Computed values

Formula; Functional; Remark; log10(kf/s⁻¹) at 200 °C; log10(kf/s⁻¹) at 300 °C; log10(kf/s⁻¹) at 400 °C
ligand-dissociation step Ir(cyclo[CCHCHCHCH])(CH₂CHCHCH₂)* ⟶ Ir(CH₂CHCHCH₂)* + cyclo[CCHCHCHCH]* at the Ir(211) surface; harmonic transition-state theory on RPBE//rev-vdW-DF2; an adsorbate's ring lies on the surface, and has nearly left its metal; 0.7; 3.0; 4.6